otherwise clean 1 ML Ge/Si(001)-(2×1), reaction SiH2CH3* → SiH(CH3)* + H* (decomposition of an adsorbed fragment; the group's H moves to a surface Ge atom that is three or more bonds from its site, and its Si atom bonds to a surface Ge atom that is two bonds from its site) at the two atoms of one dimer (Ge-SiH2CH3 and Ge-H), 2.36 nm² cell / r2SCAN+rVV10 (remark: the saddle may be that of another motion) / R(H-Ge) in the transition-state geometry, new bond: 1.56 Å / R(Si-Ge) in the transition-state geometry, new bond: 4.11 Å / transition-state interatomic distance of the Si–H bond broken in the reaction: 3.21 Å / minimum possible magnitude of the imaginary frequency at the saddle point: 56 1/cm